First-principles data

formula	symmetry	system	method	remark	result
Ag7Mg7Fe3AlO3F27	P3, trigonal	-	HSE06	-	computed smallest direct gap 2.86 eV
ScSiBi4	P-3	-	r²SCAN+rVV10	-	volumetric mass density 8.33 g/cm^3; energy above the lowest-energy combination of other phases 127 meV/atom; E_coh per atom 3.37 eV atom⁻¹; DOS(E_F) 0.31 per eV per atom
Ba3Sb2P4	P21, monoclinic	-	r²SCAN	-	cell volume per atom 31 Å³/atom
CaCdVO3Te	P21, monoclinic	-	r²SCAN	-	volumetric mass density 4.36 g/cm^3; energy above the lowest-energy combination of other phases 69 meV/atom; E_coh per atom 4.91 eV atom⁻¹
MnFe2S4	Pmn21, orthorhombic	-	r²SCAN	-	volumetric mass density 3.29 g/cm^3; E_coh per atom 4.15 eV atom⁻¹
Ti2TcO6	Pnnm	-	r²SCAN	-	cell volume per atom 11 Å³/atom
lithium cyanide (LiCN)	Cmcm, orthorhombic	-	r²SCAN	-	compression modulus 105 GPa
Ni3Ge2	R-3m, rhombohedral	-	r²SCAN	-	ΔE_f -0.3 eV atom⁻¹
In3P2	Cmc21, orthorhombic	-	r²SCAN+rVV10	-	volumetric mass density 5.22 g/cm^3; energy above the lowest-energy combination of other phases 17 meV/atom; E_coh per atom 3.27 eV atom⁻¹; DOS(E_F) 0.10 per eV per atom
YFe3Co2	P6/mmm, hexagonal	(21-31)-oriented surface	r²SCAN	-	surface energy γ 2.1 J m-2
Al2TiO4	Fd-3m, cubic	-	r²SCAN+U	-	computed band-gap energy 0.7 eV
K2BaCu4F16	P422	(112) surface	r²SCAN	-	surface energy γ 0.2 J m-2
BeB2O4	P-1, triclinic	-	r²SCAN	-	total magnetic moment per atom 0.0 Bohr magnetons per atom
Fe2SeS2	P21/c, monoclinic	-	r²SCAN+rVV10	-	maximum magnetic moment on an individual atom 3.40 μ_B; magnetic polarization J 0.00 T; energy advantage of parallel spin alignment over the best alternative arrangement -184 meV per magnetic atom
CoHfS3	P21/m, monoclinic	-	HSE06+D3	the magnetic order is undecided	maximum magnetic moment on an individual atom 2.52 μ_B; magnetic polarization J 0.00 T
TiMo2In	I4/mmm	-	r²SCAN	the magnetic order is undecided	maximum magnetic moment on an individual atom 1.10 μ_B; magnetic polarization J 0.08 T; magnitude of the spin polarization at the Fermi level 11 %; energy advantage of parallel spin alignment over the best alternative arrangement 0.0 meV per magnetic atom
NiInGe	P4/mbm, tetragonal	-	r²SCAN	-	volumetric mass density 8.38 g/cm^3; energy above the lowest-energy combination of other phases 120 meV/atom; E_coh per atom 3.71 eV atom⁻¹; DOS(E_F) 0.46 per eV per atom
SbO2F	P21/c, monoclinic	(100)-oriented surface	r²SCAN	-	VBM depth below vacuum 9.8 eV
NbSbS3	Pnma, orthorhombic	(001)-oriented surface	r²SCAN+rVV10	-	surface energy γ 0.3 J m-2
LaMg2AsS5	P-1, triclinic	-	r²SCAN+rVV10	-	cell volume per atom 21 Å³/atom
Ga2Si	Pmna, orthorhombic	-	r²SCAN	-	computed band-gap energy 0.0 eV
Sr3In2N4	C2/c	no spin	r²SCAN	-	ΔE_f -0.5 eV atom⁻¹
MoCuAsS	R3m, rhombohedral	-	r²SCAN+rVV10	-	ΔE_f -0.4 eV atom⁻¹
TaVSbTe6	P1	-	r²SCAN+rVV10	the magnetic order is undecided	maximum magnetic moment on an individual atom 1.86 μ_B; magnetic polarization J 0.04 T; magnitude of the spin polarization at the Fermi level 3 %; energy advantage of parallel spin alignment over the best alternative arrangement -1 meV per magnetic atom